Computed values

## Co2SbAsS2 (P21), +3% uniaxial strain along [001], other dimensions held
HSE06 results
⟨d_NN⟩: 2.325 angstrom
minimum distance from Sb to its nearest neighbors: 2.447 angstrom
maximum distance from Sb to its first-shell neighbors: 2.516 angstrom

## InAlSe2Te (Cm)
rVV10 results
remark: without LO-TO splitting
highest Γ-point phonon frequency: 296 cm^-1

## Al3Ga4PAs6 (R3m)
evGW0@r²SCAN results
calculated bandgap energy: 2.06 eV

## CdS (P3221)
HSE06+D3(BJ) results
remark: doubtful
calculated bandgap energy: 1.24 eV
expt.: CdS (phase not stated): band gap 2.5 eV (macroscopic crystal)

## AgGa3As2Te2 (P-4m2)
r2SCAN results
density: 5.653 g/cm^3
⟨d_NN⟩: 2.554 angstrom
lattice parameter a: 4.139 angstrom
unit-cell parameter c: 12.38 angstrom
Ga-site bond length averaged over the 4 nearest neighbours: 2.531 angstrom

## Ru2Pd2Ca2Si3Ge (C2)
PBEsol results
K_0: 125 GPa

## Cu3Na2KP2 (R-3m)
Hartree-Fock results
atomic volume: 23.4 A^3/atom

## AlCuNi (Cmcm)
optB88-vdW results
atomic volume: 12.0 A^3/atom